BP (P-6m2), -1% biaxial strain in the (0001) plane | rev-vdW-DF2 | lattice constant a 3.178 Å | lattice constant c 7.147 Å | density 2.220 g/cm³ | mean distance to the nearest neighbour 1.835 Å | shortest distance from B to its first shell of neighbours 1.835 Å | longest distance from B to its first shell of neighbours 1.835 Å; vs experimental value: unstrained BP (F-43m): density 2.9 g/cm³